DFT results

According to G0W0 from r2SCAN, Ba2ZnGe2O7 (P-421m) has a calculated G0W0 direct quasiparticle gap of 6.13 eV.
At the r2SCAN meta-GGA level, zircon-type LuVO₄ (I4₁/amd) shows a shear modulus G of 58 GPa and an E of 155 GPa.
At the HSEsol level, orthorhombic Al₅As₃S₃ (Pmm2) shows a calculated E_gap of 2.17 eV.
At the r2SCAN meta-GGA level, orthorhombic lithium titanium oxide Li₄TiO₄ (Cmcm) shows a mass density of 2.61 g cm⁻³, a formation energy with respect to competing phases of -5 meV atom⁻¹ and an atomization energy per atom of 5.07 eV atom⁻¹.